Computed values

With PW91, we obtain for the orthorhombic IrNiSi2(010) surface in Pmc21 (17.9 Å film) a vacuum work function of 4.73 eV.